DFT results

RuO(OH) + H → RuO + H2O reaction with all species adsorbed on Ru(10-15) | harmonic transition-state theory on rev-vdW-DF2 (remark: this method missed its lab check on barriers) | log10(k_f/s⁻¹) at 200 °C, per site at unit coverages: -1.7 | log10(k_f/s⁻¹) at 300 °C, per site at unit coverages: 1.0 | log10(k_f/s⁻¹) at 400 °C, per site at unit coverages: 2.9 | log10 of the reverse rate constant in s⁻¹ at 300 °C, per site at unit coverages: 4.2
reaction MoO(PhEt)* → MoO* + PhEt* on Mo(110), PhEt: ethylbenzene | harmonic transition-state theory on optB88-vdW//rev-vdW-DF2 (remark: the same calculation in rev-vdW-DF2 missed its lab check on barriers; the saddle has no imaginary mode on a rigid slab) | log10 of the forward rate constant in s⁻¹ at 200 °C: 6.3 | log10 of the forward rate constant in s⁻¹ at 300 °C: 7.4 | log10 of the forward rate constant in s⁻¹ at 400 °C: 8.2 | log10 of the reverse rate constant in s⁻¹ at 300 °C, per site at unit coverages: 9.2